First-principles data

Formula & Space group & Case & Functional & Remark & Result & experiment \\
\hline
Si2(CN2)N2 & Aea2 & interstitial Si & hybrid DFT (HSE06) & - & (4+/2+) thermodynamic transition level above the valence band edge 0.36 eV; (4+/2+) thermodynamic transition level below the conduction band edge 5.43 eV; (2+/0) thermodynamic transition level above the valence band edge 2.36 eV; (2+/0) thermodynamic transition level below the conduction band edge 3.43 eV; (0/1−) thermodynamic transition level above the valence band edge 3.41 eV; (0/1−) thermodynamic transition level below the conduction band edge 2.38 eV & - \\
Cu2Al2Se3S & C2 & S vacancy & DD-RSH-CAM & - & (2+/0) thermodynamic transition level above the valence band edge 0.84 eV; (2+/0) thermodynamic transition level below the conduction band edge 2.36 eV; (0/1−) thermodynamic transition level above the valence band edge 2.22 eV; (0/1−) thermodynamic transition level below the conduction band edge 0.99 eV; (1−/2−) thermodynamic transition level above the valence band edge 2.80 eV; (1−/2−) thermodynamic transition level below the conduction band edge 0.41 eV & - \\
Cs$_2$CdSn$_3$Se$_8$ & P2$_1$2$_1$2$_1$, orthorhombic & vacant tin site, Wyck. 4a, frac. coords. 0.24 0.44 0.32 & r2SCAN+rVV10 with HSE06 band edges & further charges may be stable & (2+/1+) thermodynamic transition level above the valence band edge 0.95 eV; (2+/1+) thermodynamic transition level below the conduction band edge 1.07 eV; (1+/0) thermodynamic transition level above the valence band edge 0.95 eV; (1+/0) thermodynamic transition level below the conduction band edge 1.06 eV; (1−/2−) thermodynamic transition level above the valence band edge 1.70 eV; (1−/2−) thermodynamic transition level below the conduction band edge 0.31 eV & - \\
IrSbP & P2$_1$/c, monoclinic & substitutional carbon impurity at the phosphorus site & hybrid DFT (HSE06) & - & (0/1−) thermodynamic transition level above the valence band edge 0.01 eV; (0/1−) thermodynamic transition level below the conduction band edge 1.45 eV & - \\
SrHg$_2$O$_2$Cl$_2$ & P2$_1$/c, monoclinic & mercury antisite on the strontium site & r2SCAN with HSE06 band edges & - & (1+/0) thermodynamic transition level above the valence band edge 0.56 eV; (1+/0) thermodynamic transition level below the conduction band edge 2.52 eV & - \\
Ba$_2$OSe & Pmn2$_1$, orthorhombic & substitutional chlorine impurity at the oxygen site & r2SCAN+rVV10 with HSE06 band edges & - & (1+/0) thermodynamic transition level above the valence band edge 2.88 eV; (1+/0) thermodynamic transition level below the conduction band edge 0.02 eV & - \\
barium copper sulfur fluoride & P4/nmm, tetragonal & substitutional oxygen impurity at the fluorine site & r2SCAN with HSE06 band edges & - & (0/1−) thermodynamic transition level above the valence band edge 0.12 eV; (0/1−) thermodynamic transition level below the conduction band edge 2.64 eV & - \\
21R-SiC & R3m & B on C's site, site 3a at 0 0 0.04 & hybrid DFT (HSE06) & - & (1+/0) thermodynamic transition level above the valence band edge 0.10 eV; (1+/0) thermodynamic transition level below the conduction band edge 2.63 eV; (0/1−) thermodynamic transition level above the valence band edge 0.91 eV; (0/1−) thermodynamic transition level below the conduction band edge 1.82 eV & SiC (6H, P63mc): defect level above the valence band = 0.73 eV (for B, acceptor, optical ionisation energy); SiC (phase not stated): defect level above the valence band = 300 meV (for B, shallow boron acceptor) \\
Na$_2$PbI$_4$ & Cmmm, orthorhombic & substitutional thallium impurity at the lead site & r2SCAN+rVV10 with HSE06 band edges & - & (0/1−) thermodynamic transition level above the valence band edge 1.26 eV; (0/1−) thermodynamic transition level below the conduction band edge 2.31 eV & - \\
Ba$_2$HfO$_4$ & I4/mmm, tetragonal & hydrogen in an interstitial position & DD-RSH-CAM & - & (1+/1−) thermodynamic transition level above the valence band edge 4.27 eV; (1+/1−) thermodynamic transition level below the conduction band edge 1.82 eV & - \\
double perovskite La$_2$ZnPtO$_6$ & - & substitutional nitrogen impurity at the oxygen site, Wyck. 4e, frac. coords [0.26, 0.7, 0.05] & hybrid DFT (HSE06) & - & (1+/0) thermodynamic transition level above the valence band edge 0.88 eV; (1+/0) thermodynamic transition level below the conduction band edge 2.47 eV; (0/1−) thermodynamic transition level above the valence band edge 1.56 eV; (0/1−) thermodynamic transition level below the conduction band edge 1.79 eV & - \\
CaCuN & P42/mmc & O on N's site & r2SCAN with HSE06 band edges & further charges may be stable & (1+/0) thermodynamic transition level above the valence band edge 1.37 eV; (1+/0) thermodynamic transition level below the conduction band edge 0.01 eV & - \\
BaZnPF & P4/nmm & interstitial H & r2SCAN with HSE06 band edges & - & (1+/0) thermodynamic transition level above the valence band edge 1.21 eV; (1+/0) thermodynamic transition level below the conduction band edge 0.01 eV & - \\
SrCu$_2$GeSe$_4$ & Ama2, orthorhombic & substitutional fluorine impurity at the selenium site, at (0.25, 0.05, 0.25) on the 4b Wyckoff position & r2SCAN with HSE06 band edges & - & (1+/1−) thermodynamic transition level above the valence band edge 0.92 eV; (1+/1−) thermodynamic transition level below the conduction band edge 0.78 eV & - \\
BaHf(BO$_3$)$_2$ & R-3c, rhombohedral & vacant oxygen site & r2SCAN with HSE06 band edges & further charges may be stable & (2+/0) thermodynamic transition level above the valence band edge 3.60 eV; (2+/0) thermodynamic transition level below the conduction band edge 3.00 eV; (0/1−) thermodynamic transition level above the valence band edge 5.37 eV; (0/1−) thermodynamic transition level below the conduction band edge 1.22 eV; (1−/2−) thermodynamic transition level above the valence band edge 5.89 eV; (1−/2−) thermodynamic transition level below the conduction band edge 0.70 eV & - \\
alpha-quartz silicon dioxide & P3$_2$21, trigonal & substitutional hafnium impurity at the silicon site complexed with fluorine in an interstitial position & PBE0 & the host may rearrange around Hf_Si–F_i(0); Hf_Si–F_i can rearrange into a lower defect & (0/1−) thermodynamic transition level above the valence band edge 2.28 eV & - \\
rhombohedral perovskite LAO & - & interstitial lanthanum & hybrid DFT (HSE06) & - & (3+/2+) thermodynamic transition level above the valence band edge 4.01 eV; (3+/2+) thermodynamic transition level below the conduction band edge 1.43 eV; (2+/0) thermodynamic transition level above the valence band edge 4.88 eV; (2+/0) thermodynamic transition level below the conduction band edge 0.55 eV & - \\
tetragonal yttrium niobate & I4$_1$/a, tetragonal & vacant oxygen site & DD-RSH-CAM & further charges may be stable & (2+/1+) thermodynamic transition level above the valence band edge 3.90 eV; (2+/1+) thermodynamic transition level below the conduction band edge 2.73 eV; (1+/0) thermodynamic transition level above the valence band edge 4.82 eV; (1+/0) thermodynamic transition level below the conduction band edge 1.81 eV & - \\
AgVO$_3$·H$_2$O & Pnma, orthorhombic & vacant oxygen site, 4c site (0.45, 0.25, 0.84) & r2SCAN+rVV10 with HSE06 band edges & - & (2+/1+) thermodynamic transition level above the valence band edge 1.37 eV; (2+/1+) thermodynamic transition level below the conduction band edge 1.96 eV; (1+/0) thermodynamic transition level above the valence band edge 1.75 eV; (1+/0) thermodynamic transition level below the conduction band edge 1.58 eV; (0/1−) thermodynamic transition level above the valence band edge 2.05 eV; (0/1−) thermodynamic transition level below the conduction band edge 1.28 eV & - \\
CdIn$_4$As$_4$Se & R3m, rhombohedral & selenium antisite on the arsenic site, Wyck. 3a, frac. coords. 0 0 0.05 & r2SCAN+rVV10 with HSE06 band edges & Its formation energy is below zero at every Fermi level, so either the crystal takes up this defect in bulk, or a competing phase that would limit it isn't listed & (1+/0) thermodynamic transition level above the valence band edge 0.43 eV; (1+/0) thermodynamic transition level below the conduction band edge 0.01 eV & - \\
tungsten sulfoselenide & P-3m1, trigonal & selenium antisite on the tungsten site & DD-RSH-CAM & - & (0/1−) thermodynamic transition level above the valence band edge 0.82 eV; (0/1−) thermodynamic transition level below the conduction band edge 0.58 eV & - \\
magnesium heptaboride & Imma, orthorhombic & substitutional carbon impurity at the boron site, Wyckoff position 8h (0, 0.14, 0.38) & r2SCAN with HSE06 band edges & - & (1+/0) thermodynamic transition level above the valence band edge 2.11 eV; (1+/0) thermodynamic transition level below the conduction band edge 0.05 eV & - \\
beta-La2WO6 & P212121 & O vacancy, site 4a at 0.17 0.3 0.25 & r2SCAN with HSE06 band edges & further charges may be stable & (2+/1+) thermodynamic transition level above the valence band edge 3.91 eV; (2+/1+) thermodynamic transition level below the conduction band edge 0.84 eV; (1+/0) thermodynamic transition level above the valence band edge 4.05 eV; (1+/0) thermodynamic transition level below the conduction band edge 0.69 eV & - \\
Lu$_4$Zr$_3$O$_{12}$ & P1, triclinic & interstitial zirconium & hybrid DFT (HSE06) & - & (4+/3+) thermodynamic transition level above the valence band edge 3.68 eV; (4+/3+) thermodynamic transition level below the conduction band edge 2.27 eV; (3+/2+) thermodynamic transition level above the valence band edge 3.94 eV; (3+/2+) thermodynamic transition level below the conduction band edge 2.02 eV; (2+/1+) thermodynamic transition level above the valence band edge 4.32 eV; (2+/1+) thermodynamic transition level below the conduction band edge 1.63 eV & - \\
Be2C & Fm-3m & interstitial C & hybrid DFT (HSE06) & - & (2+/1+) thermodynamic transition level above the valence band edge 0.00 eV; (2+/1+) thermodynamic transition level below the conduction band edge 1.91 eV; (1+/0) thermodynamic transition level above the valence band edge 0.72 eV; (1+/0) thermodynamic transition level below the conduction band edge 1.20 eV; (0/1−) thermodynamic transition level above the valence band edge 1.57 eV; (0/1−) thermodynamic transition level below the conduction band edge 0.34 eV & - \\
Ba$_3$SrSb$_2$O$_9$ & P-1, triclinic & vacant oxygen site, on the 2i (0.05, 0.56, 0.23) site & hybrid DFT (HSE06) & further charges may be stable & (2+/0) thermodynamic transition level above the valence band edge 2.91 eV; (2+/0) thermodynamic transition level below the conduction band edge 2.22 eV & - \\
Mg2Pt3O8 & C2/m & C on O's site, site 4i at 0.1 0 0.36 & r2SCAN with HSE06 band edges & further charges may be stable & (0/1−) thermodynamic transition level above the valence band edge 2.03 eV; (0/1−) thermodynamic transition level below the conduction band edge 1.01 eV & - \\
SrSbS$_2$F & P-1, triclinic & hydrogen in an interstitial position & r2SCAN+rVV10 with HSE06 band edges & further charges may be stable & (1+/1−) thermodynamic transition level above the valence band edge 1.84 eV; (1+/1−) thermodynamic transition level below the conduction band edge 0.21 eV & - \\
α-Al2O3 & R-3c & Y on Al's site & PBE0 & at or just beyond a band edge in HSE06 & (0/1−) thermodynamic transition level above the valence band edge 8.76 eV; (0/1−) thermodynamic transition level below the conduction band edge 0.10 eV & - \\
gamma-GaSe & R3m & F on Se's site, site 3a at 0 0 0.29 & hybrid DFT (HSE06) & - & (1+/0) thermodynamic transition level above the valence band edge 0.87 eV; (1+/0) thermodynamic transition level below the conduction band edge 0.96 eV; (0/1−) thermodynamic transition level above the valence band edge 0.90 eV; (0/1−) thermodynamic transition level below the conduction band edge 0.93 eV & - \\
InSiTe & R-3m, rhombohedral & vacant indium site & r2SCAN+rVV10 with HSE06 band edges & - & (0/1−) thermodynamic transition level above the valence band edge 0.17 eV; (0/1−) thermodynamic transition level below the conduction band edge 0.74 eV & - \\
CsErCdTe$_3$ & Cmcm, orthorhombic & substitutional zirconium impurity at the erbium site & hybrid DFT (HSE06) & 4f levels left out & (1+/0) thermodynamic transition level above the valence band edge 1.13 eV; (1+/0) thermodynamic transition level below the conduction band edge 1.07 eV; (0/1−) thermodynamic transition level above the valence band edge 2.01 eV; (0/1−) thermodynamic transition level below the conduction band edge 0.18 eV & - \\